Computed values

compound, space group, method, formation enthalpy [eV atom⁻¹], experiment
FeBr2, C2/m, r²SCAN+U+rVV10, -0.84, "FeBr2 (P-3m1): formation enthalpy = -248.9 kJ/mol (298.15 K, solution calorimetry)"
ZrZnGe, "I4/mmm, #139", DFT (r2SCAN), -0.60, -